First-principles data

Crystal	System	Theory	Remark	Result
bare Ru(0001)	reaction Ru(tmm)(CO)3 → C7H5O3Ru* + H* (by C-H scission; Ru(tmm)(CO)3 = tricarbonyl(trimethylenemethane)ruthenium) at a full inhibitor layer of pinacolborane (bound by HBpin → BC6H12O2* + ½ H2; 2.5 per nm²), 1.57 nm² cell	rev-vdW-DF2//r2SCAN+rVV10	not checked against measurements; the inhibitors move aside, over an unknown barrier; the top may be a constrained point on the way into the layer	transition-state level, with the zero of energy at the separated reactants 1.57 eV; ΔE_TS, inhibited minus uninhibited surface, each at its best site 4.61 eV
pristine TiN(100)	reaction Cu(dmap)2 → C10H23CuN2O2* + H* (by C-H scission, with the H going to the surface's N; Cu(dmap)2 = bis(1-dimethylamino-2-propoxo)copper), 1.78 nm² cell	optB88-vdW//r2SCAN+rVV10	r2SCAN+rVV10 missed its lab check on barriers; the adsorbed molecule has a nearly broken bond	activation barrier relative to the adsorbed state 1.47 eV
W(110) (clean surface)	reaction Ta(NtBu)(NMe2)3 → C10H26N4Ta* + H* (by C-H scission; Ta(NtBu)(NMe2)3 = (tert-butylimido)tris(dimethylamido)tantalum) at a full inhibitor layer of aniline (bound by aniline → C6H6N* + ½ H2; 2.7 per nm²), 1.48 nm² cell, gas at 10 Pa	transition-state theory on r2SCAN+rVV10	not checked against measurements; a product has no bond to the surface, and might desorb; an unconfirmed saddle; the inhibitors move aside, over an unknown barrier; with estimated vibrations	log10(k_rev/s⁻¹) at 250 °C 7.9
β-Si3N4(0001) with 6.0 OH and 6.0 NH per nm², carrying the product of O-H* + MoCp2H2 → O-MoH(C5H5)2* + H2	H2 adsorbed, 1.50 nm² cell, gas at 10 Pa	transition-state theory on rev-vdW-DF2//r2SCAN+rVV10	not checked against measurements; the slab has a lower form	log10(equilibrium coverage) of the molecularly adsorbed species at 250 °C, as a fraction of sites and with reactions neglected -7.4
Cu(111) (clean surface)	reaction Hf(OiPr)4 → C12H27HfO4* + H* (by C-H scission; Hf(OiPr)4 = tetraisopropoxohafnium) at a full inhibitor layer of aniline (bound by aniline → C6H6N* + ½ H2; 5.4 per nm²), 1.48 nm² cell, gas at 10 Pa	transition-state theory on r2SCAN+rVV10	not checked against measurements; a higher saddle may lie on the way; a surface atom is drawn up, over an unknown barrier; an unconfirmed saddle; assumes that the H is carried off; the inhibitors move aside, over an unknown barrier; with estimated vibrations	log10 of the site-normalized net reaction rate in s⁻¹ at 150 °C, with competing channels neglected -25.1; log10 of the site-normalized net reaction rate in s⁻¹ at 250 °C, with competing channels neglected -21.0; log10 of the site-normalized net reaction rate in s⁻¹ at 350 °C, with competing channels neglected -18.2
chlorinated monoclinic HfO2(-111) surface with 2.3 terminal and 6.9 bridging Cl atoms per nm²	MoO2Cl2 adsorbed, 1.31 nm² cell	ωB97M-V//r2SCAN+rVV10	not checked against measurements; includes the strain of a crowded layer	molecular ΔE_ads (negative for binding) -0.52 eV
amorphous Al2O3 with 7.2 OH per nm², carrying the product of O-H* + MoCp2H2 → O-MoH2(C5H5)* + CpH	H2 adsorbed, 1.11 nm² cell	transition-state theory on HSE06-D3(BJ)//r2SCAN+rVV10	not checked against measurements; one patch of a glass that a learned potential made; the slab has a lower form	Arrhenius activation energy of molecular desorption at 250 °C 0.03 eV; common logarithm of k_des in s⁻¹ for the molecularly adsorbed species leaving intact at 150 °C 12.4; common logarithm of k_des in s⁻¹ for the molecularly adsorbed species leaving intact at 250 °C 12.5; common logarithm of k_des in s⁻¹ for the molecularly adsorbed species leaving intact at 350 °C 12.5; common logarithm of k_des in s⁻¹ for the molecularly adsorbed species leaving intact at 450 °C 12.5
a-SiO2 (4.1 OH/nm²)	trimethylgallium adsorbed on a full inhibitor layer of (dimethylamino)trimethylsilane (bound by SiMe3(NMe2) + H* → SiC3H9* + C2H7N; 2.8 per nm²), 1.45 nm² cell, gas at 10 Pa	transition-state theory on HSE06-D3(BJ)//r2SCAN+rVV10	not checked against measurements; one patch of a glass that a learned potential made; the slab has a lower form; with estimated vibrations	log10(equilibrium coverage) of the molecularly adsorbed species at 250 °C, as a fraction of sites and with reactions neglected -7.7